First-principles data

interstitial nitrogen at the commensurate Ru(0001)/NiAl(110) interface, one impurity atom per 0.93 nm², near-coincidence match of 8:15 surface cells, in-plane rotation 30°, misfit accommodated by straining the ruthenium -0.2% and -2.2% by DFT (r2SCAN) (remark: not checked against measurements; an idealized interface, with no sites tried inside the Ru; the conductor would break within itself first) => bulk-to-free-surface segregation energy of an interstitial solute, bulk NiAl to NiAl fracture surface (negative ⇒ segregation favoured) -1.77 eV